Calculated properties

a-Sb₄₈Te₅₂ by r2SCAN+rVV10 (remark: a learned potential made the glass) → gravimetric density 5.862 g/cm³, tensile modulus 21.2 GPa, average coordination number 2.75, formation energy per atom (E_form) 0.0250 eV atom⁻¹
amorphous In77Sn23 oxide by r2SCAN with HSE06's shift (remark: a learned potential made the glass) → RI at 633 nm 2.129
a-As₅Ge₄₈Te₄₇ by r2SCAN with HSE06's shift (remark: a learned potential made the glass; this method failed a lab check: Tauc gap, between like materials) → calculated Tauc gap 0.425 eV
a-Sn₀.₇₇In₀.₂₃O₁.₈₈₅ by r2SCAN with HSE06's shift (remark: a learned potential made the glass) → calculated Tauc gap 2.14 eV, RI at 633 nm 2.092
a-Ge₆Sb₃₄Se₆₀ by r2SCAN+rVV10 (remark: a learned potential made the glass) → gravimetric density 4.990 g/cm³, tensile modulus 19.3 GPa, average coordination number 2.54, mean bond length ⟨d⟩ 2.595 Å, formation energy per atom (E_form) -0.193 eV atom⁻¹
amorphous Hf58Al24Sr18 oxide by r2SCAN with HSE06's shift (remark: a learned potential made the glass) → calculated Tauc gap 5.60 eV, RI at 633 nm 1.913
a-C₀.₈₉H₀.₁₁ (2.310 g/cc) by r2SCAN+rVV10 (remark: a learned potential made the glass) → tensile modulus 295 GPa, average coordination number 3.22, mean bond length ⟨d⟩ 1.453 Å, formation energy per atom (E_form) 0.485 eV atom⁻¹, p 2.7 GPa
a-Al₀.₇₃Hf₀.₂Y₀.₀₇O₁.₆ by r2SCAN with HSE06's shift (remark: a learned potential made the glass) → calculated Tauc gap 6.04 eV, RI at 633 nm 1.801